First-principles data

| crystal | symmetry | functional | result |
|---|---|---|---|
| C2H10As2N2O4 | C2/c, No. 15 | r2SCAN+rVV10 | formation energy -0.63 eV/atom |
| CdMg3Ca2 | P63/mmc, No. 194 | r²SCAN | nearest neighbours (Mg–Cd) 3.04 Å; nearest neighbours (Ca–Mg) 3.54 Å |
| TiZrSbAs | P-3m1, No. 164 | r²SCAN | states at the Fermi level 0.36 per eV per atom |
| NiCu2Rb2Cl6 | P-1, No. 2 | r2SCAN+U+rVV10 | field gradient Vzz (Rb) 1.74 ×10²¹ V/m²; field gradient's asymmetry (Rb) 0.31; quadrupole coupling size (Rb) 5.61 MHz; highest NQR line (Rb) 2.85 MHz; field gradient Vzz (Cu) 11.9 ×10²¹ V/m²; field gradient's asymmetry (Cu) 0.05 |